1. cubic hafnium monocarbide (HfC) [Fm$\bar{3}$m], Zr at the Hf position (Zr$_{\mathrm{Hf}}$): r2SCAN (remark: not checked against measurements) solution energy of Zr relative to bulk Zr and bulk Hf 0.18 eV
2. hexagonal niobium mononitride (NbN) [P$\bar{6}$m2], interstitial Cd (Cd$_{\mathrm{i}}$): r2SCAN (remark: not checked against measurements; a structure wasn't relaxed in its final electronic state; a lower, disordered structure isn't counted; it pushes an atom of Nb off its site) dissolution energy of Cd, referenced to bulk Cd 13.96 eV
3. extra silver atom in CH$_2$-bridged organosilicate glass (SiCOH) with a CH$_2$ bridge fraction of 0.25, charge 0, mean over cells' lowest sites: r²SCAN+rVV10 on r²SCAN geometries (remark: not checked against measurements; the glass is a bond-switching model) E$_{sol}$ (ref. bulk Ag) 2.59 eV, solution energy relative to a free silver atom -0.58 eV
4. hexagonal Ta$_5$N$_6$ [P6$_3$/mcm], Bi at the N position (Bi$_{\mathrm{N}}$): RPBE on r²SCAN geometries (remark: not checked against measurements) defect formation energy of dissolved Bi, chemical potentials set by bulk Bi and N$_2$ 7.76 eV